Simulation summary

With GGA-PBEsol, we obtain for Mn substituting for Mo (8-fold site) in V4Mo3Co [P4/mmm] (1 in 12) a density of states within about 0.4 eV of the Fermi level of 0.931 states/eV per atom, a spin polarisation near the Fermi level of 8.23 %, a net spin moment of the cell of 4.127 μB and a largest spin moment on one atom of 0.891 μB.

With DFT-LDA, we obtain for cubic V$_6$IrAl intermetallic [#200] a density of states within about 0.4 eV of the Fermi level of 1.015 states/eV per atom.

With HISS, we obtain for a neutral missing nickel atom (site 1 of 2) in hexagonal PtNi$_6$Ge (platinum nickel germanide) [#187] (24-atom host supercell) a density of states within about 0.4 eV of the Fermi level of 0.260 states/eV per atom, a spin polarisation near the Fermi level of -10.34 %, a net spin moment of the cell of 15.24 μB and a largest spin moment on one atom of 0.980 μB.

With HSE06 hybrid DFT, we obtain for Ta substituting for W (site 1 of 2) in W3O8 [P2/c] (8.33% Ta) (remark: doubtful: the average over energy may be far from the value at the Fermi level itself, and can even change the other way) a density of states within about 0.4 eV of the Fermi level of 0.247 states/eV per atom.

With r2SCAN+rVV10, we obtain for a neutral interstitial carbon atom in tetragonal BaIr$_2$B$_2$ (barium iridium boride) [#139] (25-atom host supercell) a density of states within about 0.4 eV of the Fermi level of 0.304 states/eV per atom.

Calculations on Cd substituting for Ag (next to 8 Ag, 2 Al and 2 In) in Ag6InAl [P4/mmm] (1 in 24) with HSE06 hybrid DFT yield a density of states within about 0.4 eV of the Fermi level of 0.252 states/eV per atom.

Calculations on a neutral Zr-on-Ru antisite (site 1 of 3) in Zr4Ru5Ga [P4/mmm] (40-atom cell) with SG4 yield a density of states within about 0.4 eV of the Fermi level of 0.486 states/eV per atom.

Calculations on a phosphorus dopant on a germanium site in tetragonal Y$_4$SiGeS$_2$ [#119] (1 in every 4 substituted) with HSE06 hybrid DFT yield a density of states within about 0.4 eV of the Fermi level of 0.121 states/eV per atom.

Calculations on orthorhombic In$_6$AsSb$_5$ [#38] with GGA-PBEsol yield a density of states within about 0.4 eV of the Fermi level of 0.358 states/eV per atom, a shear modulus (Hill average) of 20.08 GPa, a Young's modulus (Hill average) of 52.98 GPa, a Poisson's ratio (Hill average) of 0.319, a longitudinal speed of sound in a polycrystal of 3.240 km/s and a transverse speed of sound in a polycrystal of 1.669 km/s.

With N12, we obtain for a neutral missing gallium atom (5-fold site) in tetragonal Ca$_2$CuGa$_3$Al$_4$ intermetallic [#115] (30-atom host supercell) a density of states within about 0.4 eV of the Fermi level of 0.339 states/eV per atom.

With r2SCAN meta-GGA, we obtain for tetragonal La$_2$Pt$_4$Zn$_3$Al intermetallic [#115] a density of states within about 0.4 eV of the Fermi level of 0.555 states/eV per atom.

Calculations on orthorhombic Cu$_3$AsS$_2$Se$_2$ [#42] with SOGGA yield a density of states within about 0.4 eV of the Fermi level of 0.329 states/eV per atom.

Calculations on neutral manganese on the titanium site in tetragonal Ti$_2$WMn$_3$ intermetallic [#123] (24-atom host supercell) with r2SCAN meta-GGA (remark: doubtful) yield a density of states within about 0.4 eV of the Fermi level of 0.532 states/eV per atom, a spin polarisation near the Fermi level of -47.00 %, a net spin moment of the cell of 1.263 μB and a largest spin moment on one atom of 3.462 μB.

Calculations on a palladium dopant on a silver site (next to 8 Ag and 4 Ga) in tetragonal Ag$_6$GaSn intermetallic [#123] (1 in every 24 substituted) with HSE06 hybrid DFT yield a density of states within about 0.4 eV of the Fermi level of 0.258 states/eV per atom.

Calculations on a platinum dopant on a palladium site (next to 2 Al, 7 Pd and 4 Sc) in orthorhombic Sc$_2$Pd$_5$Al intermetallic [#55] (1 in every 20 substituted) with TM yield a density of states within about 0.4 eV of the Fermi level of 0.519 states/eV per atom.

With r2SCAN meta-GGA, we obtain for a neutral missing aluminum atom in hexagonal LaInAl intermetallic [#187] (36-atom host supercell) a density of states within about 0.4 eV of the Fermi level of 0.524 states/eV per atom.

With vdW-DF2, we obtain for quadruple perovskite YFe$_4$Cu$_3$O$_{12}$ [#204] a density of states within about 0.4 eV of the Fermi level of 0.592 states/eV per atom, a spin polarisation near the Fermi level of -46.38 % and a largest spin moment on one atom of 1.082 μB.

Calculations on a magnesium dopant on an indium site in tetragonal Zr$_2$AgIn intermetallic [#139] (1 in every 8 substituted) with HSE06 hybrid DFT yield a density of states within about 0.4 eV of the Fermi level of 0.796 states/eV per atom.

Calculations on a neutral missing tantalum atom in trigonal TaMo$_2$ intermetallic [#164] (36-atom host supercell) with HSEsol yield a density of states within about 0.4 eV of the Fermi level of 0.495 states/eV per atom.

Calculations on a platinum dopant on a ruthenium site (site 1 of 2) in monoclinic Ru$_3$Rh$_2$CoAl$_6$ intermetallic [#12] (1 in every 6 substituted) with GGA-PBEsol yield a density of states within about 0.4 eV of the Fermi level of 0.291 states/eV per atom.

With optPBE-vdW, we obtain for Rh substituting for Fe in FeCo2Ga [Fm-3m] (1 in 8) a density of states within about 0.4 eV of the Fermi level of 0.556 states/eV per atom, a spin polarisation near the Fermi level of -15.02 %, a net spin moment of the cell of 37.03 μB and a largest spin moment on one atom of 2.689 μB.

Calculations on BaAg3In4 [P4/mmm] with GGA-PBEsol yield a density of states within about 0.4 eV of the Fermi level of 0.426 states/eV per atom.

Calculations on Sn substituting for Ti in TiAu2 [I4/mmm] (11.1% Sn) with r2SCAN+D3(BJ)-ATM yield a density of states within about 0.4 eV of the Fermi level of 0.522 states/eV per atom, a spin polarisation near the Fermi level of 38.55 %, a net spin moment of the cell of 4.53 μB and a largest spin moment on one atom of 0.550 μB.

Calculations on a lead dopant on an aluminum site (5-fold site) in orthorhombic LaPdAgAl$_2$ intermetallic [#67] (1 in every 12 substituted) with r2SCAN+SOC yield a density of states within about 0.4 eV of the Fermi level of 0.590 states/eV per atom.